Calculated properties

Within transition-state theory on HSE06-D3(BJ)//r2SCAN+rVV10, the reaction Ge-H* + Hf(NEtMe)4 → Ge-NEtMe* + HfH(NEtMe)3 (ligand's swap with surface hydrogen) on H-saturated Ge(100)-(2×1) dimer surface, one H per dimer atom (surface cell area 1.28 nm²) (remark: not checked against measurements; crowded by its periodic images; the products lie above the transition state) is found to have a log10 k_ads→TS (k in s⁻¹) at 100 °C of -0.8, a log10 k_ads→TS (k in s⁻¹) at 200 °C of 2.0, a log10 k_ads→TS (k in s⁻¹) at 300 °C of 3.9 and a log10 k_ads→TS (k in s⁻¹) at 400 °C of 5.2.
The reaction C5H5* → C5H4* + H* (ligand's decomposition on a metal; following CpH → C5H5* + H) on bare Al(111) (1.10 nm² cell) was studied in transition-state theory on rev-vdW-DF2//r2SCAN+rVV10 (remark: a lower path may exist), where its common logarithm of the reaction rate constant over the barrier (s⁻¹) at T = 100 °C equals -10.9, its common logarithm of the reaction rate constant over the barrier (s⁻¹) at T = 200 °C equals -5.7, its common logarithm of the reaction rate constant over the barrier (s⁻¹) at T = 300 °C equals -2.3 and its common logarithm of the reaction rate constant over the barrier (s⁻¹) at T = 400 °C equals 0.1.
Within transition-state theory on rev-vdW-DF2//r2SCAN+rVV10, the etch step *TiBr2 + *Br → TiBr3(g) (the Ti is an adatom, and takes Br from the terrace) on Ti(0001) bearing 3.4 terrace Br per nm² (surface unit cell of 1.19 nm²) (remark: not checked against measurements; a higher saddle may lie on the way; its electronic state is in doubt; r2SCAN+rVV10's magnetism here may be an artefact; the products lie above the transition state) is found to have a log10(k [s⁻¹]) of the activated step at 25 °C of 11.3, a log10(k [s⁻¹]) of the activated step at 250 °C of 11.9 and a log10(k [s⁻¹]) of the activated step at 600 °C of 12.2.
Within transition-state theory on HSE06-D3(BJ)//r2SCAN+rVV10, the reaction Ni(CO)4 → Ni(CO)3* + CO (neutral ligand's displacement) on β-Si3N4(0001) bearing 6.0 NH2 groups and 6.0 NH groups per nm² (surface cell area 1.50 nm²) (remark: not checked against measurements) is found to have a log10 k_ads→TS (k in s⁻¹) at 300 °C of 5.7 and a log10 k_ads→TS (k in s⁻¹) at 400 °C of 7.0.